First-principles data

Within DFT-PBEsol, the (10-10) facet of Ti-Ga compound Ti₂Ga [P6₃/mmc, hexagonal] (3.9-Å-thick slab) is found to have a density of states within about 0.2 eV of the Fermi level of 2.069 states/eV per atom.
Within DFT-PBE, the (001) surface of C54 TiSi2 [Fddd] (6.4 Å film) is found to have a density of states within about 0.2 eV of the Fermi level of 0.882 states/eV per atom.
Within PW91, platinum palladium silicide (PtPd₅Si₃) [Amm2, orthorhombic] is found to have a density of states within about 0.2 eV of the Fermi level of 0.206 states/eV per atom.
The (001) surface of GaBi [P4/nmm] (9.4 Å film) was studied in SCAN (remark: doubtful), where its density of states within about 0.2 eV of the Fermi level equals 0.290 states/eV per atom.